DFT-PBEsol gives Pt₂BaAs (space group I4̄2d) a lowest zone-centre optic mode frequency (negative when imaginary) of 11.56 cm-1. DFT-PBEsol gives Bi₂AuGa (space group R3m) a lowest zone-centre optic mode frequency (negative when imaginary) of 22.57 cm-1.